Simulation summary

- BaSr$_2$TiSn$_2$O$_9$ [P3m1]: rigid-ion Morse (force field) (remark: without LO-TO splitting) highest Γ-point phonon frequency 829 cm⁻¹
- Y$_2$InS [R$\bar{3}$m]: PET-OMat-S (machine-learned potential) (remark: without LO-TO splitting) highest Γ-point phonon frequency 286 cm⁻¹